DFT results

trivalent silicon defect bonded to three Si atoms near the interface of La-doped HfO2/SiO2 on Si(001), 0.7 Å into the Si from interface 1, the upper (001) face of Si against SiO2 / TASK (remark: one site in one model; shallow levels aren't counted) / ground-state charge state in the p-type limit (EF at the Si VBM): 0.00 e / most stable charge state for a Fermi level at the Si conduction-band edge: -1 e
the reaction Si3H8* → SiH3SiHSiH3* + H* on Si-terminated Mo3Si(110) / rev-vdW-DF2 (remark: not checked against measurements; an adsorbate has partly split) / ΔEr (each adsorbed species calculated separately): -0.19 eV